Simulation summary

* InGa3TeSe3 (space group P3m1, trigonal), uniaxial [11-20] strain of +3%: PET-OMat-S+D3(BJ) (machine-learned potential) energy difference ΔE with respect to the unstrained lattice 4.257 meV atom⁻¹, uniaxial stress (tension positive) 1.681 GPa
* trigonal yttrium oxide fluoride, +2.4% biaxial (0001) strain at constant perpendicular cell length: PET-MAD-S 1.6 (machine-learned potential) energy difference ΔE with respect to the unstrained lattice 14.50 meV atom⁻¹, average of the two in-plane principal stresses (tension taken as positive) 6.936 GPa
* NaNbO3 (sodium metaniobate) (space group R3m, rhombohedral), (0001) biaxial strain, ε = +0.75%: SevenNet-0 (machine-learned potential) energy difference ΔE with respect to the unstrained lattice 1.053 meV atom⁻¹, average of the two in-plane principal stresses (tension taken as positive) 1.714 GPa
* Rb2Sn2O5 (space group P4/mmm), +2.4% uniaxial strain along [100], other dimensions held: DFT-PBEsol energy difference ΔE with respect to the unstrained lattice 4.220 meV atom⁻¹, uniaxial stress (tension positive) 3.435 GPa